CuAl<sub>3</sub>P<sub>2</sub>Se<sub>2</sub> (P-4m2)
functional: DFT (PBEsol)
average electron effective mass: 0.40 m0

Cu<sub>4</sub>SnSiS<sub>6</sub> (Cm)
functional: r2SCAN meta-GGA
average electron effective mass: 0.19 m0

LiCd<sub>2</sub>GaS<sub>4</sub> (I-42m)
functional: DFT (PBEsol)
average electron effective mass: 0.21 m0

Cs<sub>4</sub>IF<sub>3</sub> (Pm-3m)
functional: DFT (PBEsol)
average electron effective mass: 0.44 m0

Hf<sub>3</sub>S<sub>5</sub>Se (R3)
functional: r²SCAN+D3(BJ)-ATM+SOC
average electron effective mass: 0.60 m0

BaCaPt<sub>2</sub>O<sub>6</sub> (Amm2)
functional: DFT-LDA
average electron effective mass: 1.33 m0

K<sub>2</sub>CdPbO<sub>4</sub> (I-42m)
functional: DFT (PBEsol)
average electron effective mass: 0.37 m0

B<sub>3</sub>N<sub>2</sub>P (I-4m2)
functional: PBEsol+D3(BJ)
average electron effective mass: 0.42 m0

SnZrSe4 (I-4)
functional: r2SCAN meta-GGA
average electron effective mass: 0.66 m0

Ag2AlBSe4 (I-4)
functional: DFT (PBEsol)
average electron effective mass: 0.13 m0

PbHg<sub>2</sub>ZnTe<sub>4</sub> (Pmm2)
functional: PBEsol+D3
average electron effective mass: 0.18 m0

HgSbO<sub>2</sub>I (P2<sub>1</sub>/m)
functional: DFT (PBEsol)
average electron effective mass: 1.18 m0

RaBe<sub>2</sub>AsP (Cmcm)
functional: BEEF-vdW
average electron effective mass: 0.48 m0

Sb3AsS2Se4 (Cm)
functional: r²SCAN+D3(BJ)
average electron effective mass: 0.63 m0

CuHg<sub>2</sub>GaSe<sub>3</sub>S (Cm)
functional: HSE06 hybrid DFT
average electron effective mass: 0.07 m0

Sc<sub>2</sub>InAlN<sub>4</sub> (R3m)
functional: vdW-DF3-opt2
average electron effective mass: 0.44 m0

Zn<sub>3</sub>PI<sub>3</sub> (Pm)
functional: PBEsol+U
average electron effective mass: 0.17 m0

BaGe2O5 (C2/c)
functional: optB88-vdW
average electron effective mass: 0.33 m0

In<sub>2</sub>GaAl<sub>3</sub>Sb<sub>6</sub> (C222)
functional: r2SCAN meta-GGA
average electron effective mass: 0.14 m0

Sc<sub>2</sub>MoN<sub>4</sub> (Fddd)
functional: r2SCAN meta-GGA
average electron effective mass: 0.41 m0

KRb2Cu3P2 (R-3m)
functional: DFT (PBEsol)
average electron effective mass: 0.45 m0

AgCuZnSiTe<sub>2</sub>Se<sub>2</sub> (P1)
functional: TASK
average electron effective mass: 0.17 m0

CsRbSn2O3 (C2)
functional: DFT (PBEsol)
average electron effective mass: 0.96 m0

ordered Hf<sub>0.75</sub>Zr<sub>0.25</sub>O<sub>2</sub> (P-43m)
functional: r2SCAN meta-GGA
average electron effective mass: 1.05 m0

YSc<sub>2</sub>In<sub>3</sub>Te<sub>4</sub>S<sub>2</sub> (C2)
functional: HSE06 hybrid DFT
average electron effective mass: 0.81 m0

Ag<sub>2</sub>ZnSiSe<sub>3</sub>S (Pmn2<sub>1</sub>)
functional: DFT (PBEsol)
average electron effective mass: 0.12 m0

rhombohedral ordered Ba0.5Sr0.5SeO4 (R-3, #148)
functional: DFT (PBEsol)
average electron effective mass: 0.54 m0

CsRb<sub>2</sub>BiF<sub>6</sub> (R3)
functional: r2SCAN meta-GGA
average electron effective mass: 1.42 m0

AgMg<sub>2</sub>AlSe<sub>4</sub> (I-42m)
functional: mBJ
average electron effective mass: 0.24 m0

In<sub>6</sub>P<sub>5</sub>As (Pmm2)
functional: LAK
average electron effective mass: 0.10 m0

Sn6Si5Ge (Cm)
functional: r²SCAN+D3(BJ)
average electron effective mass: 0.13 m0

SrV<sub>2</sub>PdS<sub>8</sub> (P-3)
functional: r²SCAN+D3(BJ)
average electron effective mass: 0.71 m0